DFT results

Q: What does r2SCAN+rVV10 give for Ba$_{3}$Pd$_{2}$Bi$_{7}$ in Cmmm?
A: The NN Pd–Bi separation is 2.77 Å and the NN Ba–Bi separation is 3.58 Å.

Task: estimate the r2SCAN+rVV10 result for MgAu2F8 in C2/m.
Answer: NN Au–F separation 1.91 Å and NN Mg–F separation 1.96 Å

Task: estimate the DFT-r2SCAN result for K2ZnPu3O12 in P-1.
Answer: NN Pu–O separation 1.85 Å, NN Zn–O separation 2.03 Å and NN K–O separation 2.81 Å

Task: estimate the r2SCAN+rVV10 result for C$_{26}$H$_{32}$CaN$_{2}$O$_{14}$P$_{2}$ in P$\bar{1}$.
Answer: NN Ca–O separation 2.29 Å

Task: estimate the DFT-r2SCAN result for Zr$_{6}$TiRh$_{5}$ in Immm.
Answer: NN Zr–Rh separation 2.78 Å and NN Zr–Ti separation 2.89 Å

Task: estimate the DFT-r2SCAN result for GdLu$_{3}$S$_{6}$ in P2$_{1}$/m.
Answer: NN Lu–S separation 2.60 Å and NN Gd–S separation 2.82 Å

Task: estimate the DFT-r2SCAN result for Zr4FeAu in P4/mcc.
Answer: NN Zr–Fe separation 2.69 Å and Au–Au nearest-neighbor distance 2.86 Å

Task: estimate the r2SCAN+rVV10 result for SrCa$_{5}$Br$_{12}$ in C2/m.
Answer: NN Ca–Br separation 2.89 Å and NN Sr–Br separation 3.03 Å

Task: estimate the r2SCAN+U result for NiRhCm$_{2}$O$_{6}$ in P2$_{1}$/c.
Answer: NN Rh–O separation 2.00 Å, NN Ni–O separation 2.03 Å and shortest Cm–O bond length 2.30 Å

Task: estimate the DFT-r2SCAN result for LaCe2GeN5 in I4/mcm.
Answer: NN Ge–N separation 1.86 Å, NN Ce–N separation 2.27 Å and NN La–N separation 2.82 Å

Q: What does DFT-r2SCAN give for BaMgRhAl$_{2}$ in P4/mmm?
A: The NN Rh–Al separation is 2.41 Å, the NN Mg–Rh separation is 2.53 Å and the NN Ba–Mg separation is 3.41 Å.

Q: What does r2SCAN+rVV10 give for RaCuS$_{3}$ in P2$_{1}$?
A: The S–S nearest-neighbor distance is 2.07 Å, the NN Cu–S separation is 2.25 Å and the NN Ra–S separation is 3.21 Å.

Task: estimate the r2SCAN+U result for CuMn$_{4}$O$_{8}$ in C2/m.
Answer: NN Mn–O separation 1.87 Å and NN Cu–O separation 1.98 Å

Task: estimate the DFT-r2SCAN result for Ca$_{8}$MgRh$_{2}$ in C2/m.
Answer: NN Ca–Rh separation 2.97 Å and NN Ca–Mg separation 3.44 Å

Q: What does r2SCAN+rVV10 give for Sr₃AlBi₃ in Cmce, no. 64?
A: The NN Al–Bi separation is 2.76 Å, the NN Sr–Al separation is 3.31 Å and the NN Sr–Bi separation is 3.38 Å.

Q: What does r2SCAN+rVV10 give for Cs$_{2}$PbCu$_{2}$Br$_{6}$ in C2/m?
A: The NN Cu–Br separation is 2.35 Å, the NN Pb–Br separation is 2.98 Å and the NN Cs–Br separation is 3.65 Å.